Computed values

Rb2MgCdF6 (space group Fm-3m), +2.25% biaxial strain in the (001) plane; vdW-DF-C09; calculated E_gap: 4.96 eV